With rev-vdW-DF2, we obtain for a single Re adatom on one-layer MoTe2 (remark: the same calculation in r2SCAN+rVV10 missed its lab check on metal adatoms; the adatom is metastable, as it's lower once it enters or rearranges the surface) an atomic adsorption energy with respect to the isolated atom (negative means binding) of -1.496 eV. Calculations on a single lead adatom supported on monolayer ZrS2 in the 1T phase with HSE06+D3(BJ)//r2SCAN+rVV10 (remark: the same calculation in r2SCAN+rVV10 missed its lab check on metal adatoms; the program warned about an electronic state; may depend on the cell and k-mesh) yield an atomic adsorption energy with respect to the isolated atom (negative means binding) of -2.332 eV. With DFT-PBEsol, we obtain for a single Co adatom on the Al(111) surface whose outermost layer is one-quarter Zn (remark: the same calculation in r2SCAN+rVV10 missed its lab check on metal adatoms; a lower site may have been missed; the adatom is metastable, as it's lower once it enters or rearranges the surface; functionals disagree on its spin; the added element's arrangement is assumed) an atomic adsorption energy with respect to the isolated atom (negative means binding) of -4.301 eV. With RPBE, we obtain for a lone Zr ad-atom directly on RuAl(110), with no layer in between (remark: the same calculation in r2SCAN+rVV10 missed its lab check on metal adatoms) an atomic adsorption energy with respect to the isolated atom (negative means binding) of -6.214 eV. Calculations on an isolated Au adatom on single-layer hexagonal BN with rev-vdW-DF2 (remark: the same calculation in r2SCAN+rVV10 missed its lab check on metal adatoms) yield an atomic adsorption energy with respect to the isolated atom (negative means binding) of -0.380 eV. Calculations on one Ir adatom on the Pt(111) surface biaxially compressed by 3% with r2SCAN+rVV10 (remark: this method missed its lab check on metal adatoms; the program warned about an electronic state) yield an atomic adsorption energy with respect to the isolated atom (negative means binding) of -4.655 eV. With r2SCAN+rVV10, we obtain for a S adatom on Rh(100) (remark: not checked against measurements; the program warned about an electronic state) an atomic adsorption energy with respect to the isolated atom (negative means binding) of -6.383 eV. Calculations on one Mo atom adsorbed on two Zn monolayers grown pseudomorphically on Cu(100) with r2SCAN+rVV10 (remark: this method missed its lab check on metal adatoms; a lower site may have been missed; the adatom is metastable, as it's lower once it enters or rearranges the surface; the adatom is partly embedded, or the surface buckles under it; probably depends on the cell's size; functionals disagree on its spin; the added element's arrangement is assumed) yield an atomic adsorption energy with respect to the isolated atom (negative means binding) of -2.861 eV. Calculations on a single W adatom on Zn(0001) with DFT-PBEsol (remark: the same calculation in r2SCAN+rVV10 missed its lab check on metal adatoms) yield an atomic adsorption energy with respect to the isolated atom (negative means binding) of -3.925 eV. Calculations on a single H adatom on one-layer WS2 with rev-vdW-DF2 (remark: not checked against measurements) yield an atomic adsorption energy with respect to the isolated atom (negative means binding) of -0.550 eV. With RPBE, we obtain for an isolated Os atom adsorbed on the bare Ta termination of θ-TaN(0001) (remark: the same calculation in r2SCAN+rVV10 missed its lab check on metal adatoms) an atomic adsorption energy with respect to the isolated atom (negative means binding) of -7.630 eV. With rev-vdW-DF2, we obtain for a single Sb adatom on monolayer MoSe2 (remark: not checked against measurements; a closer site of lower spin may have been missed) an atomic adsorption energy with respect to the isolated atom (negative means binding) of -0.359 eV.